{"compound": "monoclinic AuIrI4", "space_group": "C2/c, no. 15", "method": "r²SCAN+rVV10", "energy above hull [meV/atom]": 81, "cohesive energy [eV/atom]": 2.93, "density [g/cm³]": 6.61, "formation energy with spin-orbit coupling [eV/atom]": -0.030}
{"compound": "hexagonal Sc3RuGa3Ge2", "space_group": "P-62m, no. 189", "method": "r2SCAN", "volume [Å³/atom]": 17.4}